Simulation summary

* amorphous InGaZnO4 (cooled at 270 K/ps), O atom (neighbours Ga at 1.86 Å (which has 4 O), Zn at 2.05 Å (4 O), In at 2.18 Å (6 O), In at 2.36 Å (6 O); 2.58 Å from the defect) at an O vacancy (charge 0; the missing O was bonded to 1 In, 2 Ga and 1 Zn; nearest metals In at 1.2 Å, Ga at 1.7 Å, Ga at 2.3 Å, Zn at 2.6 Å and In at 3.6 Å): r2SCAN meta-GGA (remark: not checked against measurements; a learned potential made the glass; with the core hole its sign may differ) O 1s XPS binding energy shift (initial-state approximation) referenced to the mean of all O sites in the defect-free film 0.64 eV, initial-state O 1s core-level binding energy shift relative to the same atom in the defect-free structure 0.61 eV